First-principles data

NaLi3N12 in C2/m
functional: DFT-PBEsol
remark: doubtful: the cell isn't fully relaxed
mean atomic volume: 11.5 A^3/atom

FeCo2Si in Fm-3m
functional: DFT-PBEsol
mean atomic volume: 10.7 A^3/atom

ScPd6Sn2 in P-62m
functional: DFT-PBEsol
mean atomic volume: 16.4 A^3/atom

KHBr2 in I4/mcm
functional: DFT-r2SCAN
mean atomic volume: 27.7 A^3/atom